Calculated properties

PBEsol on r²SCAN+rVV10 geometries run on a free-standing (101) film of 6 cation layers cut from anatase (I41/amd) TiO2, 2×1 cell, bare, doped with 1 Zn for Ti and 1 O vacancy per 39 Å² cell, dopants in the middle layers (remark: not checked against measurements) finished: solution energy (taking up wurtzite ZnO and giving off rutile TiO2) = 1.747 eV per Zn, magnitude of the change on doping in the vacuum-level step = 0.06 eV